near-interface H interstitial at coherently strained In0.5Ga0.5As on InP(001), 7.0 Å deep on the InP side of interface 1, q = +1 bonds to 1 P, q = -1 bonds to 1 In / DFT-HSE06 (remark: one site in one model; one charge is only metastable; its depth differs with its charge; this method missed its lab check) / +1/0 trap level above the In0.5Ga0.5As valence band edge 1.15 eV / (+1/0) charge transition level below the CBM of In0.5Ga0.5As -0.64 eV / +1/0 trap level above the InP valence band edge 1.61 eV / (+1/0) charge transition level below the CBM of InP -0.29 eV / +1/-1 trap level above the In0.5Ga0.5As valence band edge 0.84 eV / (+1/-1) charge transition level below the CBM of In0.5Ga0.5As -0.32 eV
missing As atom near the interface of an Al2O3 film on In0.5Ga0.5As(110), site 3.1 Å inside In0.5Ga0.5As from interface 1, where the upper (110) face of In0.5Ga0.5As meets Al2O3, with 2 Ga and 2 In nearest neighbours / DFT-HSE06 (remark: one site in one model; one charge is only metastable; includes a wider rearrangement of the stack; not converged with the cell's size; this method missed its lab check) / -1/-2 trap level above the In0.5Ga0.5As valence band edge 1.11 eV / (-1/-2) charge transition level below the CBM of In0.5Ga0.5As -0.59 eV / defect level (-1/-2) above EV of a-Al2O3 5.19 eV / trap depth below the conduction band of amorphous Al2O3, -1/-2 transition 0.25 eV / -1/-3 trap level above the In0.5Ga0.5As valence band edge 1.06 eV / (-1/-3) charge transition level below the CBM of In0.5Ga0.5As -0.54 eV